r2SCAN meta-GGA run on Mg3RhCu2 (#123), (110) surface, slab thickness = 6.6 Å finished: specific surface energy = 1.29 J m-2
r2SCAN meta-GGA run on PbCd2STe2 (#156), (11-20) surface, slab thickness = 7.0 Å finished: specific surface energy = 0.23 J m-2
DFT (PBEsol) run on ScAgGe (#187), (11-20) surface, slab thickness = 8.6 Å finished: specific surface energy = 1.40 J m-2
HSE06 hybrid DFT run on Mg7In2 (#162), (0001) surface, slab thickness = 7.8 Å (remark: doubtful: it includes the strain energy of another functional's geometry) finished: specific surface energy = 0.61 J m-2
HSE12s run on RbNaCdO2 (#15), (001) surface, slab thickness = 7.2 Å (remark: doubtful: it includes the strain energy of another functional's geometry) finished: specific surface energy = 0.50 J m-2
SevenNet-0 (machine-learned potential) run on CrRh2Te4 (C2/m), (110) surface, 11.3 Å film finished: specific surface energy = 0.47 J m-2
r2SCAN+D3(BJ) run on BaAuO2 (P63/mmc), (11-20) surface, 6.3 Å film finished: specific surface energy = 0.53 J m-2
r2SCAN+SOC run on Pt2CuAl (#139), (100) surface, slab thickness = 8.0 Å finished: specific surface energy = 2.09 J m-2